Task: estimate the r²SCAN result for the O_C defect in 4H-silicon carbide in P63mc (energetically preferred configuration in each charge state) (remark: not checked against measurements).
Answer: Ω_rel at q = 0 2.8 Å^3, rate of change of formation energy with (001) in-plane biaxial tensile strain at charge 0 -39 meV/%, strain derivative of the defect formation energy for uniaxial stress along [100] (tensile strain positive), charge state 0, minimum over defect orientations -79 meV/% and strain sensitivity of the defect formation energy under [100] uniaxial tensile stress, signed maximum over orientations (q = 0) 113 meV/%

Q: What does PBEsol give for the S_i defect in silicon-I (in the lowest-energy configuration along its migration path) (remark: the same calculation in r2SCAN missed its lab check)?
A: The Ω_rel at q = 0 is 16.5 Å^3.

Q: What does HSE06 give for a nearest-neighbor C_O–Ti_Hf pair in hafnium oxide in Pca21 (energetically preferred configuration in each charge state) (remark: the pair may not be bound; not checked against measurements)?
A: The V_rel (q = -3, E_F = VBM) is 10.8 Å^3 and the Ω_rel for q = -3 with E_F at the conduction-band minimum is 6.6 Å^3.

Task: estimate the DD-r2SCAN result for the Ge_Si defect in β-silicon nitride (energetically preferred configuration in each charge state) (remark: not checked against measurements).
Answer: Ω_rel at q = 0 4.0 Å^3, rate of change of formation energy with (001) in-plane biaxial tensile strain at charge 0 -102 meV/%, strain derivative of the defect formation energy for uniaxial stress along [100] (tensile strain positive), charge state 0, minimum over defect orientations -33 meV/% and strain sensitivity of the defect formation energy under [100] uniaxial tensile stress, signed maximum over orientations (q = 0) -24 meV/%

Task: estimate the HSE06 result for the Si_N defect in α-gallium nitride (energetically preferred configuration in each charge state) (remark: not checked against measurements).
Answer: Ω_rel at q = 0 17.4 Å^3, rate of change of formation energy with (001) in-plane biaxial tensile strain at charge 0 -275 meV/%, strain derivative of the defect formation energy for uniaxial stress along [100] (tensile strain positive), charge state 0, minimum over defect orientations -136 meV/% and strain sensitivity of the defect formation energy under [100] uniaxial tensile stress, signed maximum over orientations (q = 0) -72 meV/%

Task: estimate the HSE06 result for a vacancy of O next to a vacancy of O in Si2N2O in Cmc21 (in its lowest form at each charge) (remark: not checked against measurements).
Answer: V_rel (q = -1, E_F = VBM) -14.6 Å^3 and Ω_rel for q = -1 with E_F at the conduction-band minimum -23.8 Å^3

Q: What does r²SCAN give for the Cl_N defect in WC-type tantalum nitride (remark: not checked against measurements)?
A: The relaxation volume ΔV_rel is 8.7 Å^3, the slope of the defect formation energy versus biaxial strain in the (001) plane (tensile positive) is -293 meV/% and the formation energy change per unit tensile strain under [100] uniaxial stress is -104 meV/%.

Task: estimate the HSE06 result for the P_Ge defect in zinc-blende SiGe in F-43m (chemically ordered alloy, most stable configuration at every charge state) (remark: not checked against measurements).
Answer: V_rel (q = +1, E_F = VBM) -5.3 Å^3, Ω_rel for q = +1 with E_F at the conduction-band minimum -8.1 Å^3, formation energy shift per percent of tensile biaxial (001) strain, q = +1, at E_F = E_V 37 meV/% and dE^f/dε under [110] uniaxial tension, charge state +1, E_F = E_V 18 meV/%